Calculated properties

ZnCuNiZr (F-43m, no. 216), Pt_Ni center, 1 out of 8 | PBEsol | average DOS within approximately ±0.4 eV of the Fermi level: 0.671 states/eV per atom
AlIn4ScN6 (C2, no. 5), V_N^{0} center (next to 3 In and 1 Sc), 36 atoms/cell | r2SCAN | calculated widest DOS gap near the Fermi level E_F: 1.266 eV | calculated E_LUMO − E_HOMO: 0.114 eV
ordered GaSe0.5S0.5, Sb_Se center in a sheet, 1 out of 8 | HSE06 | calculated widest DOS gap near the Fermi level E_F: 1.689 eV | calculated E_LUMO − E_HOMO: 0.891 eV | total spin magnetic moment of the cell: 1 μ_B | maximum local spin moment: 0.257 μ_B
Ta2RuFe3 (P63/mmc), neutral Ta-on-Ru antisite, 36-atom cell | r2SCAN (remark: doubtful) | total spin magnetic moment of the cell: 41.29 μ_B
BaNi3Zn2 (P6/mmm) | PET-OMat-S (machine-learned potential) | elastic modulus C44: 41.96 GPa | Poisson's ratio from the Hill-averaged bulk and shear moduli: 0.297
HMnNiO3 (Cmc21, no. 36), Li_i^{0} center, 24 atoms/cell | r2SCAN | maximum change in position of a host atom: 0.249 angstrom
Zn2Cd3Te3Se2 (Cm, no. 8) | r2SCAN+D3(BJ)-ATM | enthalpy of mixing ΔH_mix from the Cm end members Cd3Zn2Se5 and Cd3Zn2Te5: 15.11 meV per atom
AgLa3Mg2 (P4/mmm, no. 123), Au_Ag center, 1 out of 4 | r2SCAN+SOC | average DOS within approximately ±0.4 eV of the Fermi level: 0.967 states/eV per atom
Zn7Hf6 (R-3m, no. 166) | r2SCAN | cell volume per atom: 17 A^3/atom
RuSn2 (I4/mcm), (100) surface, 12.7 Å film | HSE06 | work function: 4.3 eV
AlCuNiTi, (110) thin film, approximately 8 Å thick, with Ir on the outermost Al sites | r2SCAN | work function: 4.8 eV
Os2AlInO8 (P-1) | r2SCAN | R(589 nm): 18.48 % | index of refraction n for 589 nm light: 2.223 | optical constant k at λ = 589 nm: 0.721 | index of refraction n for 193 nm light: 2.250 | optical constant k at λ = 193 nm: 0.880